Calculations on orthorhombic GeCP2H5I3 [Amm2, No. 38] with HSE06@PBE yield a calculated smallest direct gap of 1.984 eV.